DFT results

Crystal  Space group  Theory  Result
CrMoW  Amm2  r2SCAN meta-GGA  electrons per atom (filled shells, W 5d) 4.9; band centre from the Fermi level (filled shells, W 5d) -3.06 eV; electrons per atom (filled shells, Mo 4d) 5.2; band centre from the Fermi level (filled shells, Mo 4d) -3.00 eV; electrons per atom (filled shells, Cr 3d) 5.1; band centre from the Fermi level (filled shells, Cr 3d) -2.28 eV
Ag$_{2}$CuSr$_{3}$  Pnma  r2SCAN meta-GGA  electrons per atom (filled shells, Cu 3d) 9.9; band centre from the Fermi level (filled shells, Cu 3d) -2.81 eV; electrons per atom (filled shells, Ag 4d) 9.9; band centre from the Fermi level (filled shells, Ag 4d) -5.07 eV